O₄ScTiV (P4₁)
functional: r2SCAN+U
formation energy: -3.11 eV per atom

Ti4WC5 (C2/m)
functional: r2SCAN
formation energy: -0.83 eV per atom

double perovskite Ca₂InO₆Ta
functional: r2SCANh
formation energy: -2.99 eV per atom

BaN₂Zr (P4/nmm)
functional: r2SCAN
formation energy: -1.53 eV per atom

Be₃F₉KZn (P6̄c2)
functional: r2SCAN+rVV10
formation energy: -3.30 eV per atom

Fe₃GaPt₄ (Pmmm)
functional: r2SCAN
formation energy: -0.40 eV per atom

Sc4Ir2In5 (Pbam)
functional: r2SCAN
formation energy: -0.67 eV per atom

Ni₄ZnZr (F4̄3m)
functional: r2SCAN+rVV10
formation energy: -0.40 eV per atom